Computed values

SrAg$_2$SiSe$_4$ (I222, orthorhombic) | r2SCAN+rVV10 and r2SCAN | elastic constant C$_{11}$ 102 GPa | elastic constant C$_{12}$ 47.2 GPa | elastic constant C$_{13}$ 37.3 GPa | elastic constant C$_{22}$ 55.8 GPa | elastic constant C$_{23}$ 32.2 GPa | elastic constant C$_{33}$ 55.0 GPa
H-type lanthanum disilicate, n-type carriers | r2SCAN with spin–orbit coupling (remark: The electrons are so heavy that they may hop rather than move in bands, which the calculation assumes) | 900 K Seebeck coefficient when doped to 1e+18 carriers per cubic centimeter -930 μV/K | 900 K Seebeck coefficient when doped to 1e+19 carriers per cubic centimeter -732 μV/K | 900 K Seebeck coefficient when doped to 1e+20 carriers per cubic centimeter -533 μV/K | 900 K Seebeck coefficient when doped to 1e+21 carriers per cubic centimeter -334 μV/K
Hf5BN4 (I4/m) | r²SCAN | F$_{vib}$(50 K) 61 meV per atom | F$_{vib}$(100 K) 59 meV per atom | F$_{vib}$(200 K) 48 meV per atom | F$_{vib}$(298 K) 29 meV per atom | F$_{vib}$(600 K) -66 meV per atom | F$_{vib}$(1000 K) -248 meV per atom
Rb2Nb6VCl18 (R-3) | r2SCAN+U and HSE06 | ion-clamped dielectric constant 4.44 | ionic part of the relative permittivity 2.86 | refraction index 2.11 | birefringence magnitude 0.004 | reflectance in the transparent region below the gap 0.127 | electronic polarizability 80.1 Å³ per formula unit
MgNbRuIn (F-43m) | r²SCAN | elastic constant C$_{11}$ 190 GPa | elastic constant C$_{12}$ 134 GPa | elastic constant C$_{44}$ 73.7 GPa
Sm$_2$(CN$_2$)$_3$ (C2/m, monoclinic), at 600 kelvin | r²SCAN | median heat-carrier MFP 16 nm | median velocity of the phonons responsible for heat conduction 2.8 km/s | median relaxation time of heat-carrying phonons 4.9 ps
AgScZrS4 (Imma), at 600 K | r²SCAN | κ$_L$ 1.3 W/(m K) | phonon thermal conductivity of the isotopically pure crystal 1.3 W/(m K) | κ$_{lat}$ (grain size 100 nm) 1.0 W/(m K) | lattice contribution to the thermal diffusivity 0.68 mm²/s | isochoric heat capacity per unit volume 1.83 MJ/(m³ K) | specific-heat-weighted anharmonic phonon linewidth in percent of frequency 6.2
PbNiF$_6$ (R-3, rhombohedral) | HSE06 | ion-clamped dielectric constant 2.60 | refraction index 1.61 | birefringence magnitude 0.026 | reflectance in the transparent region below the gap 0.055 | electronic polarizability 8.91 Å³ per formula unit